Calculations on the surface reaction CO(ads) → C(ads) + O(ads) on Mo(110) with CO preadsorbed at a coverage of 12.5 nm⁻² (slab cell with a surface area of 1.12 nm²) with harmonic transition-state theory on optB88-vdW//rev-vdW-DF2 (remark: the same calculation in rev-vdW-DF2 missed its lab check on clean surfaces' barriers; the barrier may be too high, as the path starts above the reactants' lowest state) yield a base-10 logarithm of the forward reaction rate constant in s⁻¹ at 200 °C of -5.5, a base-10 logarithm of the forward reaction rate constant in s⁻¹ at 300 °C of -2.4, a base-10 logarithm of the forward reaction rate constant in s⁻¹ at 400 °C of -0.2, a common logarithm of the rate constant of the back reaction in s⁻¹ per site, at 300 °C and unit coverages of -6.6 and a log10(reaction probability per collision from the gas) at 300 °C, site blocking by the layer ignored of -11.3.
Calculations on the reaction Al(iPr-amd)(CH3)2* → Al(CH3)2* + iPr-amd* on Al-terminated θ-CuAl2(001) (iPr-amd: N,N'-diisopropylacetamidinate) with harmonic transition-state theory on optB88-vdW//rev-vdW-DF2 (remark: the same calculation in rev-vdW-DF2 missed its lab check on barriers) yield a base-10 logarithm of the forward reaction rate constant in s⁻¹ at 200 °C of 11.0, a base-10 logarithm of the forward reaction rate constant in s⁻¹ at 300 °C of 11.5, a base-10 logarithm of the forward reaction rate constant in s⁻¹ at 400 °C of 11.9, a common logarithm of the rate constant of the back reaction in s⁻¹ per site, at 300 °C and unit coverages of 9.6 and a log₁₀ of the surface reaction probability per collision from the gas phase at 300 °C of -0.6.
With harmonic transition-state theory on r2SCAN+rVV10//rev-vdW-DF2, we obtain for the transfer of one chlorine atom from SiCl$_{2}$N(C(CH$_{3}$)(NCH$_{3}$))(CH$_{3}$)* to the Si-terminated (011) face of RhSi (MnP structure, b < a < c) to leave SiClN(C(CH$_{3}$)(NCH$_{3}$))(CH$_{3}$)* (remark: the same calculation in rev-vdW-DF2 missed its lab check on barriers) a base-10 logarithm of the forward reaction rate constant in s⁻¹ at 200 °C of 11.3, a base-10 logarithm of the forward reaction rate constant in s⁻¹ at 300 °C of 11.5, a base-10 logarithm of the forward reaction rate constant in s⁻¹ at 400 °C of 11.7 and a common logarithm of the rate constant of the back reaction in s⁻¹ per site, at 300 °C and unit coverages of 6.1.
With harmonic transition-state theory on RPBE//rev-vdW-DF2, we obtain for RuF* → Ru* + F* on Si-precovered Ru(0001) (15.7 Si/nm²) (slab cell with a surface area of 1.02 nm²) (remark: the barrier may be too high, as the path starts above the reactants' lowest state; the saddle has no imaginary mode on a rigid slab; the layer is metastable; an earlier saddle may be higher) a base-10 logarithm of the forward reaction rate constant in s⁻¹ at 200 °C of 5.3, a base-10 logarithm of the forward reaction rate constant in s⁻¹ at 300 °C of 6.5, a base-10 logarithm of the forward reaction rate constant in s⁻¹ at 400 °C of 7.4 and a common logarithm of the rate constant of the back reaction in s⁻¹ per site, at 300 °C and unit coverages of 7.8.
Calculations on the surface reaction CH$_{3}$CH_ads → CH$_{3}$_ads + CH_ads at the Co/Si-terminated (100) surface of CoSi with harmonic transition-state theory on RPBE//rev-vdW-DF2 yield a base-10 logarithm of the forward reaction rate constant in s⁻¹ at 200 °C of 0.7, a base-10 logarithm of the forward reaction rate constant in s⁻¹ at 300 °C of 3.0, a base-10 logarithm of the forward reaction rate constant in s⁻¹ at 400 °C of 4.6 and a common logarithm of the rate constant of the back reaction in s⁻¹ per site, at 300 °C and unit coverages of 4.4.
With harmonic transition-state theory on optB88-vdW//rev-vdW-DF2, we obtain for the reaction CH$_{2}$CHCH$_{2}$O* + O* → CH$_{2}$CHCHO* + OH* on the Rh(111) surface (remark: the same calculation in rev-vdW-DF2 missed its lab check on barriers) a log10 of the forward reaction rate per site in s⁻¹ at unit coverages and 200 °C of 1.3, a log10 of the forward reaction rate per site in s⁻¹ at unit coverages and 300 °C of 3.4, a log10 of the forward reaction rate per site in s⁻¹ at unit coverages and 400 °C of 4.9 and a common logarithm of the rate constant of the back reaction in s⁻¹ per site, at 300 °C and unit coverages of -0.1.
Calculations on the reaction Ir(MeCp)(cod)* → Ir(cyclo[C(CH2)CHCHCHCH])(cod)* + H* on Ir(111) precovered with 1.2 (MeCp) per nm² (1.61 nm² cell, cod: 1,5-cyclooctadiene) with harmonic transition-state theory on RPBE//rev-vdW-DF2 (remark: may be too fast, as any rise to the separated fragments isn't counted; the reactant is unbound in this method, so this means little) yield a base-10 logarithm of the forward reaction rate constant in s⁻¹ at 200 °C of 2.3, a base-10 logarithm of the forward reaction rate constant in s⁻¹ at 300 °C of 4.1 and a base-10 logarithm of the forward reaction rate constant in s⁻¹ at 400 °C of 5.4.
With harmonic transition-state theory on rev-vdW-DF2, we obtain for the elementary step CH$_{3}$OH* → CH$_{3}$O* + H* on the Ni-terminated (100) surface of δ-Ni$_{2}$Si (axes b < a < c) (remark: this method missed its lab check on barriers) a base-10 logarithm of the forward reaction rate constant in s⁻¹ at 200 °C of 4.6, a base-10 logarithm of the forward reaction rate constant in s⁻¹ at 300 °C of 5.9, a base-10 logarithm of the forward reaction rate constant in s⁻¹ at 400 °C of 6.9, a common logarithm of the rate constant of the back reaction in s⁻¹ per site, at 300 °C and unit coverages of 3.0 and a log₁₀ of the surface reaction probability per collision from the gas phase at 300 °C of -3.3.
With harmonic transition-state theory on optB88-vdW//rev-vdW-DF2, we obtain for cyclo[CH$_{2}$CHCHCHCHCHCHCH]* → cyclo[CCH$_{2}$CHCHCHCHCHCH]* + H* on Si-terminated PtSi(011) (b < a < c) (remark: the same calculation in rev-vdW-DF2 missed its lab check on barriers) a base-10 logarithm of the forward reaction rate constant in s⁻¹ at 200 °C of 3.5, a base-10 logarithm of the forward reaction rate constant in s⁻¹ at 300 °C of 5.3, a base-10 logarithm of the forward reaction rate constant in s⁻¹ at 400 °C of 6.6 and a common logarithm of the rate constant of the back reaction in s⁻¹ per site, at 300 °C and unit coverages of 0.8.
Calculations on the step Ti(C$_{2}$H$_{5}$)(CH$_{3}$)Cl$_{2}$* + H* → Ti(CH$_{3}$)Cl$_{2}$* + C$_{2}$H$_{6}$* on Al$_{3}$Ti(110) with Al termination with harmonic transition-state theory on rev-vdW-DF2 (remark: this method missed its lab check on barriers) yield a log10 of the forward reaction rate per site in s⁻¹ at unit coverages and 200 °C of 4.4, a log10 of the forward reaction rate per site in s⁻¹ at unit coverages and 300 °C of 6.0, a log10 of the forward reaction rate per site in s⁻¹ at unit coverages and 400 °C of 7.1 and a common logarithm of the rate constant of the back reaction in s⁻¹ per site, at 300 °C and unit coverages of 1.7.
Calculations on H loss from cyclo[C(CH$_{2}$CH$_{3}$)(SiH$_{3}$)CHCHCHCH]* to the surface, giving cyclo[C(CH$_{2}$CH$_{3}$)(SiH$_{2}$)CHCHCHCH]* + H*, on Ni/Si-terminated NiSi(111) with harmonic transition-state theory on rev-vdW-DF2 (remark: this method missed its lab check on barriers; no saddle, as the path falls straight to the products) yield a base-10 logarithm of the forward reaction rate constant in s⁻¹ at 200 °C of 11.1, a base-10 logarithm of the forward reaction rate constant in s⁻¹ at 300 °C of 11.4, a base-10 logarithm of the forward reaction rate constant in s⁻¹ at 400 °C of 11.6, a common logarithm of the rate constant of the back reaction in s⁻¹ per site, at 300 °C and unit coverages of 4.0 and a log₁₀ of the surface reaction probability per collision from the gas phase at 300 °C of 0.0.
Calculations on Mo(HF)(NH)* → Mo(NH)* + HF* on the Mo/N-terminated β-Mo$_{2}$N(001) surface with harmonic transition-state theory on optB88-vdW//rev-vdW-DF2 (remark: the same calculation in rev-vdW-DF2 missed its lab check on barriers) yield a base-10 logarithm of the forward reaction rate constant in s⁻¹ at 200 °C of 8.9, a base-10 logarithm of the forward reaction rate constant in s⁻¹ at 300 °C of 9.6 and a base-10 logarithm of the forward reaction rate constant in s⁻¹ at 400 °C of 10.1.